Computed values

h-BN (P63/mmc), B on N's site next to C on N's site, at the measured lattice, charge 0, spin 1/2, about C1 symmetry, nucleus: B with 1 N at 1.38 Å, 1 C at 1.50 Å and 1 B at 1.59 Å, 1.59 Å from the atom with the most spin by HSE -> quadrupole coupling eQVzz/h of ¹¹B -3.30 MHz, field-gradient asymmetry η 0.70, net spin on the atom (in its Voronoi cell) 0.118 electrons, net s spin on the atom (in its PAW sphere) 0.006 electrons, net p spin on the atom (in its PAW sphere) 0.066 electrons